Calculated properties

Task: estimate the r2SCAN result for CsNaCa6Ge2As2 in P2/m, #10 (face: (2 1 1)).
Answer: area fraction of {211} facets in the Wulff shape 0.0 %